Computed values

We ran WC on Zn8SeTe7 [Pmm2] and found that its theoretical band gap Eg is 0.9 eV.
We ran vdW-DF-C09 on Y5IrRhO12 [C2] and found that its theoretical band gap Eg is 0.0 eV.
When the (010) surface of LaN2 [C2/c] (4.1 Å film) is calculated with HSE06, the theoretical band gap Eg is 0.0 eV.
We ran AK13 on Ru4Sb3AsS4 [P1, #1] and found that its theoretical band gap Eg is 1.0 eV.
We ran r²SCAN on TiBi [P213, #198] and found that its theoretical band gap Eg is 0.0 eV.
We ran HSE06 on a sheet of Cu2CrSe4 [I-42m] (3 layers) and found that its theoretical band gap Eg is 0.9 eV.
When ordered Mg0.5Hg0.25Zn0.25Te (11-20) [P3m1, #156] (11.2-Å-thick slab) is calculated with HSEsol, the theoretical band gap Eg is 2.1 eV.
We ran PBEsol on V3Mo4 [I4/mmm, #139] and found that its theoretical band gap Eg is 0.0 eV.
When InGa3Al2As2Sb4 [P1, #1] is calculated with HSE06, the theoretical band gap Eg is 1.0 eV.
When Ti2WMoC4 [R3m] is calculated with HSEsol, the theoretical band gap Eg is 0.0 eV.
We ran HSE06 on Sr2GaSbP (100) [P21/m, #11] (13.9-Å-thick slab) and found that its theoretical band gap Eg is 0.0 eV.
We ran HSE06 on ordered Ba0.5Ca0.5CuSi [P-3m1, #164] and found that its theoretical band gap Eg is 0.0 eV.